At the DFT-r2SCAN level, CoGeY [P6₃/mmc, #194] (constrained to the UCoGe lattice) shows an electronic density of states near the Fermi level (within about 0.2 eV) of 0.465 states/eV per atom, a spin polarization P close to the Fermi level of -19.83 % and a maximum site-projected spin moment of 0.927 μB.
At the r2SCAN+rVV10 level, NiRuCu3 [Imm2] shows an electronic density of states near the Fermi level (within about 0.2 eV) of 0.859 states/eV per atom.
According to DFT-r2SCAN, Ag₂Nb₅ [I4/mmm, #139] (biaxially strained by -2.4% in the (110) plane) has a unit cell dimension a of 3.362 Å, a lattice parameter c of 21.57 Å, a ρ of 9.276 g/cc, an average nearest-neighbor distance ⟨dNN⟩ of 2.743 Å, a shortest bond length from Ag to its first coordination sphere of 2.723 Å and a longest Ag bond length in the first coordination shell of 3.362 Å.
At the DFT (LDA) level, Al₃O₂SY₉ [P3̄m1, #164] (remark: doubtful: it includes the strain energy of another functional's geometry) shows an enthalpy of formation of -1.34 eV/atom.
According to DFT-r2SCAN, MgNi4Zn3 [P4/mmm] has a calculated band-gap energy of 0.00 eV.
According to M08-SO, C2H3AuClN [P21/m] (at 1.5 GPa) has a calculated band-gap energy of 6.41 eV.
At the vdW-DF-cx level, In₅N₂Sb₃ [Imm2, #44] (constrained to the In₅N₂As₃ lattice) shows an electronic density of states near the Fermi level (within about 0.2 eV) of 0.110 states/eV per atom.
At the rev-vdW-DF2 level, Br₅ClCs₂Sn [I4mm, #107] shows a me* of 0.34 m_e.
According to GW (G0W0 from PBEsol), Cd₃Se₃TeZn [Pm, #6] has a calculated band-gap energy of 1.30 eV.
At the M06 level, Ag₂SSe₃SiZn [Cm, #8] shows a calculated band-gap energy of 2.17 eV.
At the r2SCAN+D3(BJ) level, ZrSe2 [R-3m] (on the lattice of TiSe2) shows a calculated band-gap energy of 0.00 eV. When unstrained ZrSe2 (1T, P-3m1) is measured, the band gap is 1.1 eV.
According to PET-OMat-S (machine-learned potential), RuY [P6₃/mmc, #194] has a bulk modulus B0 of 94 GPa.
According to DFT-HSE06, BaBi₄Pb₄S₂Sr₃ [Amm2, #38] has a calculated min. direct gap of 0.297 eV.
According to DFT-HSE06, Cu₂Mo [I4/mmm, #139] has a Debye temperature derived from elastic moduli of 368.9 K.
According to MACE-MPA-0 (machine-learned potential), Co₂Ta₃V [Fmm2, #42] has a cell volume per atom of 15.0 Å³/atom.
According to PET-OMat-S (machine-learned potential), Sc2InSe [R-3m] has a cell volume per atom of 22.7 Å³/atom.
According to DFT-r2SCAN, LaO₁₂Sb₂Sn₂Y [P31m, #157] (biaxially strained by +0.75% in the (0001) plane) has a unit cell dimension a of 5.362 Å, a lattice parameter c of 10.09 Å, a ρ of 5.954 g/cc, an average nearest-neighbor distance ⟨dNN⟩ of 2.062 Å, a shortest bond length from La to its first coordination sphere of 2.321 Å and a longest La bond length in the first coordination shell of 2.321 Å.
At the HSE06+D3(BJ) level, S₄VW [C2/m, #12] shows a cell volume per atom of 16.1 Å³/atom.
According to revTPSS, BiRuO3 [Pm-3m] has an electronic density of states near the Fermi level (within about 0.2 eV) of 0.651 states/eV per atom, a spin polarization P close to the Fermi level of -55.77 % and a maximum site-projected spin moment of 0.766 μB.
At the PBEsol+DMFT level, As₂Pd₄Sb₂Zr₃ [I4̄2m, #121] shows a largest local d moment surviving at long times in the paramagnet of 0.000 μB and a maximum equal-time d-shell moment of 0.806 μB.
According to DFT (LDA), CrN₆Nb₃Zr₂ [P3m1, #156] (spin-unpolarized) (remark: doubtful: it includes the strain energy of another functional's geometry) has a total energy with respect to the ferromagnetically initialized calculation of 122.0 meV per Cr atom.
At the HSE06+D3(BJ) level, CH₇N₇O₄ [Pc, #7] (biaxially strained by -2% in the (001) plane) (remark: doubtful: the cell isn't fully relaxed) shows a me* of 5.92 m_e.
At the OFR2 level, Ta₃W₁₃ [Amm2, #38] (at 10 GPa) shows an electronic density of states near the Fermi level (within about 0.4 eV) of 0.393 states/eV per atom.
According to DFT-PBEsol, K2SrTa2O7 [I4/mmm] (-3% uniaxial strain along [110]) has a me* of 0.42 m_e.
At the MACE-MPA-0 (machine-learned potential) level, AgO₈S₂Y [C2/m, #12] (remark: doubtful: it relaxed to a cell whose proportions differ from the given one's by over 8%; without LO-TO splitting) shows a top zone-centre optical mode of 1143 1/cm.
According to PBEsol+DMFT, FeGeHf [P6₃/mmc, #194] has a largest local d moment surviving at long times in the paramagnet of 0.734 μB, a maximum equal-time d-shell moment of 1.908 μB and a quasiparticle mass enhancement factor m*/mb of 1.747.
At the DFT-r2SCAN level, P₂Rh₅Y₂ [P4/mmm, #123] shows a cell volume per atom of 16.0 Å³/atom.
According to BEEF-vdW, Sr2TaNO3 [Immm] (at 4 GPa) has a calculated band-gap energy of 0.76 eV.
According to DFT-r2SCAN, RbPbBi [P63mc] (remark: doubtful) has a me* of 0.22 m_e.
According to rev-vdW-DF2, Pt₃Se₇TeZr [P3m1, #156] ([112̄0] axis strained uniaxially by +3%) has an electronic density of states near the Fermi level (within about 0.4 eV) of 0.324 states/eV per atom, a total energy per atom referenced to zero strain of 6.780 meV atom⁻¹ and a tension-positive uniaxial stress of 3.215 GPa.
At the rev-vdW-DF2 level, S₃Se₂TeTi₃ [P3m1, #156] shows a calculated band-gap energy of 0.00 eV.
According to DFT-r2SCAN, Nb₃O₆Sn [P6₃22, #182] has a cell volume per atom of 14.1 Å³/atom.